First-principles data

r²SCAN gives a Zn atom (bonded to 4 O; 3.11 Å from the defect) at an O vacancy holding one H (charge +1; as H on metal; the missing O was bonded to 2 Ga and 1 Zn; nearest metals Ga at 1.7 Å, Zn at 2.9 Å, Ga at 3.0 Å, Zn at 3.4 Å and Zn at 3.4 Å) in non-crystalline Ga-Zn oxide of metal composition Ga:Zn = 1:2 (remark: not checked against measurements; a learned potential made the glass; without the cell's charged background, about 0.2 eV higher per unit of positive charge; with the core hole its sign may differ) an initial-state Zn 1s binding-energy shift (relative to its element's mean in the defect-free film) of 0.17 eV and an initial-state Zn 1s binding-energy shift (relative to the same atom without the defect) of -0.12 eV. r2SCAN on r2SCAN+rVV10 geometries gives a free-standing wurtzite (P6_3mc) AlN(10-10) slab with 6 cation layers (2 by 1 cell, each surface having taken up 2 H2O for every 31 Å²) (remark: not checked against measurements; sensitive to the arrangement of H) a magnitude of the difference between its faces' vacuum levels of 0.00 eV. rev-vdW-DF2 predicts that Al(C2H5) adsorbed on Al3Sc(111) exposing both Al and Sc atoms has a shortest bond from adsorbate Al to surface Al of 2.58 Å, a Al-C bond length within the adsorbate of 1.98 Å, a C-H bond length within the adsorbate of 1.10 Å and a C-C bond length within the adsorbate of 1.54 Å. GGA-PBEsol gives Co_6/β-Mo2N(001) (bare surface) (minimum-energy configuration found, non-reacted with the surface) (remark: the same calculation in r2SCAN+rVV10 missed its lab check; the flat form isn't level) a binding energy per atom against isolated adatoms (positive if bound) of 0.25 eV, an energy per atom relative to the bulk metal of 0.86 eV and a binding energy per atom against free atoms (positive if bound) of 4.96 eV. B2GP-PLYP-D3(BJ)//ωB97X-D3(BJ) predicts that the gas-phase dissociative ionization e⁻ + GaCl3(PMe3) → GaCl2(PMe3) + Cl⁺ + 2 e⁻ (remark: not checked against measurements) has a thermochemical threshold energy at 0 K of 17.39 eV. ωB97M-V/SMD//B3LYP-D4 predicts that the second intermediate in the aqueous cleavage of the Si-Cl bond of SiCl2(OH)-Cl by water (3 further explicit waters, in pure water, associative path; at this point: adduct) has a Si-Cl Wiberg bond order (bond to the leaving group) of 0.48, an intrinsic atomic orbital charge on the central Si of 1.49 e and an intrinsic atomic orbital charge on the leaving Cl of -0.61 e. transition-state theory on optB88-vdW//r2SCAN+rVV10 gives the reaction OH* + toluidine → C7H8N* + H2O (toluidine = p-toluidine) on amorphous HfO2 with 6.7 OH per nm² (1.19 nm² cell, gas at 10 Pa) (remark: not checked against measurements; one patch of a glass that a learned potential made; with estimated vibrations) a Arrhenius activation energy of desorption of the gaseous product (250 °C) of 0.89 eV and a log10 of the rate constant of desorption of the gaseous product in s⁻¹ (250 °C) of 8.0. r²SCAN predicts that SnO2:W (P42/mnm, 4.17% of the Sn sublattice, [W] = 1.1×10²¹ cm⁻³) (neutral dopants on a regular lattice, r2SCAN cell of the dopant-free crystal, SOC off) (remark: not checked against measurements; dopant states pin the Fermi level, so the carrier count is an estimate) has a mean energy of the minority-spin W d level in the conduction band (above the valence band edge) of 3.83 eV, a bottom of the minority-spin W d level in the conduction band (above the valence band edge) of 3.48 eV, a top of the minority-spin W d level in the conduction band (above the valence band edge) of 4.05 eV, a filling of the minority-spin W d level in the conduction band of 0.0 % and a share on W of the minority-spin W d level in the conduction band of 65 %.